Calculated properties

Ti substituting for Ni at the Σ5 (210)[001] symmetric tilt grain boundary in CsCl-type NiAl, substituting on the most open Ni site, one solute atom per 0.73 nm² by r²SCAN (remark: not checked against measurements) -> bulk-to-segregation-site energy difference for the solute, substitutional in bulk NiAl as reference (negative = exothermic segregation) -0.37 eV
Cu replacing Ni at the coincidence-site interface joining the (110) face of NiAl to the N-terminated (000-1) face of wurtzite AlN, Ni-site substitutional solute 2.8 Å off the interface plane, 1 solute per 0.93 nm², 8:11 surface-cell ratio, 12.4° in-plane rotation, AlN under 3.7% and -2.7% strain by r²SCAN (remark: not checked against measurements; an idealized interface, with no sites tried inside the AlN) -> bulk-to-segregation-site energy difference for the solute, substitutional in bulk NiAl as reference (negative = exothermic segregation) -0.52 eV